Compound; Space group; Case; measured; Theory; Remark; Electron band mass [m_0]
Sc₂Al₃InN₆; P1, no. 1; -; -; GGA-PBEsol; -; 0.36
RbLiHgSe2; I-4m2; -; -; GGA-PBEsol; -; 0.12
LiYBr4; P2/m; -; -; rev-vdW-DF2; doubtful; 0.95
MgGeAs₂; I4̄2d, no. 122; (100) biaxial strain, ε∥ = +2.4%, ε⊥ = 0; -; TASK; -; 0.16
ordered In₀.₇₅Ga₀.₂₅P; Amm2, no. 38; +1.5% (001) biaxial strain; -; GGA-PBEsol; -; 0.05
LuGaB₂O₆; R3̄, no. 148; -; -; r²SCAN; -; 0.58
C₇H₅P; Pc, no. 7; -; -; rVV10; -; 2.13
wurtzite CdTe; P6₃mc, no. 186; under +1.2% shear between [112̄0] and [11̄00]; unstrained CdTe (F-43m): electron mass = 0.11 m_e (density-of-states); rSCAN; -; 0.09